Calculated properties

According to GGA-PBEsol, the indium aluminum nitride InAlN2 (P3m1) has a hole conductivity effective mass (directional harmonic mean) of 0.404 m0, a modulus of rigidity (Hill average) of 75.77 GPa, a Hill Young's modulus EH of 196.6 GPa, a C11 of 262.9 GPa and a C12 of 108.8 GPa.